r2SCAN ΔSCF on r2SCAN+rVV10 geometries run on bare Al(111), surface Al atom (bonded to 6 Al, and to C of the adsorbate; 0.3 Å above the adsorbate-free surface's top heavy atom) beside intact adsorbed acetylacetone (enol), coverage 0.91 per nm² (remark: its lab check passed, but had no case like this) finished: Al 2p3/2 core-electron binding energy (CEBE) from E_F on a scale anchored to one measured line = 72.59 eV, XPS chemical shift of Al 2p3/2 from the substrate component = -0.06 eV, initial-state contribution to the Al 2p3/2 core-level shift relative to the substrate peak = -0.11 eV, final-state (screening) contribution to the Al 2p3/2 binding energy shift from the substrate line = 0.05 eV